trigonal SrSn2Te3 (space group P-3m1, No. 164) | PET-OMat-S (machine-learned potential) | shear modulus (Hill average) 21.90 GPa | Young's modulus (Hill average) 54.73 GPa | elastic constant C11 62.90 GPa | elastic constant C12 17.01 GPa | elastic constant C13 28.01 GPa | elastic constant C33 56.12 GPa
Pt2Ni3Cu (space group P4/mmm) | EAM (force field) | shear modulus (Hill average) 56.33 GPa | Young's modulus (Hill average) 152.7 GPa | elastic constant C11 253.4 GPa | elastic constant C12 116.8 GPa | elastic constant C13 159.4 GPa | elastic constant C33 211.8 GPa
monoclinic Zr5NbB4C (space group C2/m, No. 12) | MACE-MPA-0 (machine-learned potential) | shear modulus (Hill average) 93.76 GPa | Young's modulus (Hill average) 236.0 GPa | highest zone-centre vibration of the computed cell 492.2 cm⁻¹ | energy of mixing from Zr5NbC5 and Zr5NbB5 in the C2/m structure 10.83 meV/atom | Poisson's ratio (Hill average) 0.258 | longitudinal speed of sound in a polycrystal 6.904 km/s
tetragonal Sr4Mg5La (space group P4/mmm, No. 123) | PET-OMat-S (machine-learned potential) | shear modulus (Hill average) 13.53 GPa | Young's modulus (Hill average) 33.37 GPa | elastic constant C11 30.83 GPa | elastic constant C12 17.45 GPa | elastic constant C13 15.34 GPa | elastic constant C33 29.75 GPa
tetragonal Ta8Mo (space group I4/mmm, No. 139) | EAM (force field) | shear modulus (Hill average) 71.01 GPa | Young's modulus (Hill average) 190.3 GPa | elastic constant C11 269.4 GPa | elastic constant C12 162.5 GPa | elastic constant C13 163.0 GPa | elastic constant C33 264.0 GPa
rhombohedral SrBi2TiO6 (space group R3, No. 146) | SevenNet-l3i5 (machine-learned potential) | shear modulus (Hill average) 20.81 GPa | Young's modulus (Hill average) 56.96 GPa | elastic constant C11 139.6 GPa | elastic constant C12 108.5 GPa | elastic constant C13 35.12 GPa | elastic constant C33 79.10 GPa
rhombohedral Zr4SO3H4Br4 (space group R3m, No. 160) | SevenNet-l3i5+D3(BJ) (machine-learned potential) | shear modulus (Hill average) 18.05 GPa | Young's modulus (Hill average) 46.33 GPa | elastic constant C11 175.5 GPa | elastic constant C12 91.11 GPa | elastic constant C13 1.23 GPa | elastic constant C33 11.01 GPa
triclinic C16N8H48Br3Cl (space group P1, No. 1) | r2SCAN | shear modulus (Hill average) 5.54 GPa | Young's modulus (Hill average) 14.29 GPa | energy of mixing from C4N2H12Br and C4N2H12Cl in the P21/c structure 0.218 meV/atom | Poisson's ratio (Hill average) 0.291 | longitudinal speed of sound in a polycrystal 3.520 km/s | transverse speed of sound in a polycrystal 1.911 km/s
hedyphane (Ca2Pb3As3O12Cl) | MACE-MPA-0 (machine-learned potential) | shear modulus (Hill average) 27.26 GPa | Young's modulus (Hill average) 70.65 GPa | elastic constant C11 88.79 GPa | elastic constant C12 31.58 GPa | elastic constant C13 43.58 GPa | elastic constant C33 110.4 GPa
hexagonal La6ZnBi2 (space group P-62m, No. 189) | PET-OMat-S (machine-learned potential) | shear modulus (Hill average) 11.58 GPa | Young's modulus (Hill average) 31.57 GPa | elastic constant C11 49.74 GPa | elastic constant C12 28.54 GPa | elastic constant C13 35.66 GPa | elastic constant C33 45.20 GPa
InAlGa2As2Sb2 (space group Cm) | PET-OMat-S (machine-learned potential) | shear modulus (Hill average) 27.97 GPa | Young's modulus (Hill average) 70.38 GPa | highest zone-centre vibration of the computed cell 308.4 cm⁻¹ | energy of mixing from InAl3As2Sb2 and InGa3As2Sb2 in the Cm structure -7.072 meV/atom | Poisson's ratio (Hill average) 0.258 | Vickers hardness (empirical estimate) 4.223 GPa
rhombohedral GaAl4AsSb4 (space group R3m, No. 160) | PBEsol | shear modulus (Hill average) 29.00 GPa | Young's modulus (Hill average) 74.01 GPa | elastic constant C11 96.96 GPa | elastic constant C12 36.20 GPa | elastic constant C13 30.53 GPa | elastic constant C33 107.6 GPa
tetragonal TiAu8 (space group I4/mmm, No. 139) | EAM (force field) | shear modulus (Hill average) 26.22 GPa | Young's modulus (Hill average) 74.50 GPa | elastic constant C11 202.2 GPa | elastic constant C12 119.5 GPa | elastic constant C13 147.2 GPa | elastic constant C33 173.5 GPa
orthorhombic Fe3Ni4Pd (space group Cmmm, No. 65) | PET-OMat-S (machine-learned potential) | shear modulus (Hill average) 78.94 GPa | Young's modulus (Hill average) 203.4 GPa | highest zone-centre vibration of the computed cell 269.6 cm⁻¹ | energy of mixing from Fe3Pd5 and Fe3Ni5 in the Cmmm structure 15.68 meV/atom | Poisson's ratio (Hill average) 0.288 | longitudinal speed of sound in a polycrystal 5.435 km/s
GaB5N6 (space group P-62m) | r2SCAN+rVV10 | shear modulus (Hill average) 84.53 GPa | Young's modulus (Hill average) 210.9 GPa | Poisson's ratio (Hill average) 0.247
tetragonal Ba4Pt4In2SnPbGe8 (space group I4mm, No. 107) | MACE-MPA-0 (machine-learned potential) | shear modulus (Hill average) 26.55 GPa | Young's modulus (Hill average) 69.87 GPa | highest zone-centre vibration of the computed cell 191.9 cm⁻¹ | energy of mixing from Ba2Pt2InSnGe4 and Ba2Pt2InPbGe4 in the P4mm structure 0.046 meV/atom | Poisson's ratio (Hill average) 0.316 | longitudinal speed of sound in a polycrystal 3.418 km/s
monoclinic NaRuPb2O6 (space group P21/c, No. 14) | SevenNet-l3i5 (machine-learned potential) | shear modulus (Hill average) 29.27 GPa | Young's modulus (Hill average) 74.70 GPa | Poisson's ratio (Hill average) 0.276 | longitudinal speed of sound in a polycrystal 3.572 km/s | transverse speed of sound in a polycrystal 1.988 km/s | elastic Debye temperature 272.0 K
monoclinic InGaSe3 (space group Cc, No. 9) | PET-OMat-S (machine-learned potential) | shear modulus (Hill average) 14.38 GPa | Young's modulus (Hill average) 35.55 GPa | Poisson's ratio (Hill average) 0.236 | longitudinal speed of sound in a polycrystal 2.918 km/s | transverse speed of sound in a polycrystal 1.716 km/s | elastic Debye temperature 185.0 K
tetragonal Ti2MoAu (space group P4/mmm, No. 123) | MACE-MPA-0 (machine-learned potential) | shear modulus (Hill average) 63.19 GPa | Young's modulus (Hill average) 166.9 GPa | elastic constant C11 261.4 GPa | elastic constant C12 113.3 GPa | elastic constant C13 105.7 GPa | elastic constant C33 230.5 GPa
monoclinic Ti2CoCu3Al2 (space group Pm, No. 6) | PET-OMat-S (machine-learned potential) | shear modulus (Hill average) 38.24 GPa | Young's modulus (Hill average) 104.5 GPa | Poisson's ratio (Hill average) 0.366
Ti2CoZn (space group P4/mmm) | PET-OMat-S (machine-learned potential) | shear modulus (Hill average) 34.22 GPa | Young's modulus (Hill average) 94.60 GPa | elastic constant C11 171.1 GPa | elastic constant C12 121.3 GPa | elastic constant C13 116.7 GPa | elastic constant C33 154.7 GPa
SrAu2SnSe4 (space group I222) | PET-OMat-S (machine-learned potential) | shear modulus (Hill average) 5.35 GPa | Young's modulus (Hill average) 14.85 GPa | Poisson's ratio (Hill average) 0.387 | longitudinal speed of sound in a polycrystal 2.124 km/s | transverse speed of sound in a polycrystal 0.913 km/s | elastic Debye temperature 99.30 K
MnFe2Co (space group Pmm2) | MEAM (force field) | shear modulus (Hill average) 66.91 GPa | Young's modulus (Hill average) 178.7 GPa | Poisson's ratio (Hill average) 0.335 | longitudinal speed of sound in a polycrystal 5.785 km/s | transverse speed of sound in a polycrystal 2.881 km/s | elastic Debye temperature 425.0 K
monoclinic Sc6ZnSe5 (space group C2/m, No. 12) | PET-OMat-S (machine-learned potential) | shear modulus (Hill average) 41.84 GPa | Young's modulus (Hill average) 105.3 GPa | Poisson's ratio (Hill average) 0.258 | longitudinal speed of sound in a polycrystal 5.125 km/s | transverse speed of sound in a polycrystal 2.926 km/s | elastic Debye temperature 352.7 K
Nb3CN2 (space group P-62m) | PET-OMAD-S (machine-learned potential) | shear modulus (Hill average) 175.4 GPa | Young's modulus (Hill average) 437.4 GPa | elastic constant C11 496.1 GPa | elastic constant C12 163.8 GPa | elastic constant C13 152.7 GPa | elastic constant C33 683.7 GPa
monoclinic Cu2BiO3 (space group P21/c, No. 14) | r2SCAN | shear modulus (Hill average) 23.20 GPa | Young's modulus (Hill average) 64.30 GPa | highest zone-centre vibration of the computed cell 596.3 cm⁻¹ | Poisson's ratio (Hill average) 0.386 | longitudinal speed of sound in a polycrystal 3.980 km/s | transverse speed of sound in a polycrystal 1.715 km/s
PbSn5Te6 (space group C2/m) | PBEsol | shear modulus (Hill average) 29.87 GPa | Young's modulus (Hill average) 73.84 GPa | Poisson's ratio (Hill average) 0.236 | longitudinal speed of sound in a polycrystal 3.541 km/s | transverse speed of sound in a polycrystal 2.082 km/s | elastic Debye temperature 217.6 K
monoclinic HgZn7S7Te (space group Pm, No. 6) | MACE-MPA-0 (machine-learned potential) | shear modulus (Hill average) 25.77 GPa | Young's modulus (Hill average) 67.81 GPa | Poisson's ratio (Hill average) 0.316
In4AlP5 (space group I-4m2) | PET-OMAD-S (machine-learned potential) | shear modulus (Hill average) 32.50 GPa | Young's modulus (Hill average) 84.17 GPa | elastic constant C11 118.8 GPa | elastic constant C12 32.56 GPa | elastic constant C13 54.67 GPa | elastic constant C33 94.74 GPa
tetragonal WMn2Ga (space group P4/mmm, No. 123) | PET-OMat-S (machine-learned potential) | shear modulus (Hill average) 95.21 GPa | Young's modulus (Hill average) 249.9 GPa | elastic constant C11 335.5 GPa | elastic constant C12 145.0 GPa | elastic constant C13 171.8 GPa | elastic constant C33 350.4 GPa
orthorhombic Fe5Ag3PtNi (space group Pmm2, No. 25) | PET-OMat-S (machine-learned potential) | shear modulus (Hill average) 30.98 GPa | Young's modulus (Hill average) 85.41 GPa | highest zone-centre vibration of the computed cell 249.3 cm⁻¹ | Poisson's ratio (Hill average) 0.379 | longitudinal speed of sound in a polycrystal 3.957 km/s | transverse speed of sound in a polycrystal 1.749 km/s
monoclinic In2Ga3As3Sb2 (space group Cm, No. 8) | PET-OMat-S (machine-learned potential) | shear modulus (Hill average) 27.28 GPa | Young's modulus (Hill average) 68.76 GPa | Poisson's ratio (Hill average) 0.260 | Vickers hardness (empirical estimate) 4.119 GPa | longitudinal speed of sound in a polycrystal 3.990 km/s | transverse speed of sound in a polycrystal 2.272 km/s